DFT results

When the gas-phase insertion SiCl(CH3)3 + SiH2 → CH3SiH2SiCl(CH3)CH3 is calculated with ωB97X-D3(BJ), the Hirshfeld charge on the less positive Si at the reaction site in the product is 0.22 e and the Hirshfeld charge on the more positive Si at the reaction site in the product is 0.28 e.
When the gas-phase reaction Si(OCH3)3(CH2CH2CH3) + cyclo[OSiH2OSiH2OSiH2OSiH2] → Si(OCH3)2(CH2CH2CH3)(OSiH2OSiH2OSiH2OSiH2OCH3) (second reactant: a molecular model of a siloxane ring of four Si; surface modeled: silica) is calculated with ωB97X-D3(BJ), the Hirshfeld charge on the less positive Si at the reaction site in the product is 0.44 e and the Hirshfeld charge on the more positive Si at the reaction site in the product is 0.53 e.
When the gas-phase reaction Si(OCH3)3(CH2CH2CH3) + cyclo[CH2SiH2CH2SiH2] → Si(OCH3)2(CH2CH2CH3)(CH2SiH2CH2SiH2OCH3) (second reactant: a molecular model of a carbosilane ring of two Si; surface modeled: a low-k organosilicate) is calculated with ωB97X-D3(BJ), the Hirshfeld charge on the less positive Si at the reaction site in the product is 0.39 e and the Hirshfeld charge on the more positive Si at the reaction site in the product is 0.46 e.
When the gas-phase reaction SiCl3(CH2CH2CH3) + cyclo[NHSiH2NHSiH2] → SiCl2(CH2CH2CH3)(NHSiH2NHSiH2Cl) (second reactant: a molecular model of a silazane ring of two Si; surface modeled: silicon nitride) is calculated with ωB97X-D3(BJ), the Hirshfeld charge on the less positive Si at the reaction site in the product is 0.39 e and the Hirshfeld charge on the more positive Si at the reaction site in the product is 0.40 e.
When the gas-phase insertion pathway from SiH₃N(CH₃)₂ + SiCl₂ to CH₃N(CH₃)SiH₂SiHCl₂ is calculated with ωB97X-D3(BJ), the Hirshfeld charge on the less positive Si at the reaction site in the product is 0.24 e and the Hirshfeld charge on the more positive Si at the reaction site in the product is 0.27 e.
We ran ωB97X-D3(BJ) on the gas-phase insertion pathway from SiH(CH₃)₃ + SiH₂ to CH₃SiH₂SiH(CH₃)CH₃ and found that its Hirshfeld charge on the less positive Si at the reaction site in the product is 0.21 e and its Hirshfeld charge on the more positive Si at the reaction site in the product is 0.26 e.